Calculated properties

surface-bound Mo[N(CH3)2]4 on Mo3Si(110) with silicon termination by rev-vdW-DF2 (remark: an adsorbed state has a lower form, perhaps behind a barrier) → maximum Mo–N bond distance in the adsorbate 1.94 angstrom, d(C–N) in the adsorbate 1.46 angstrom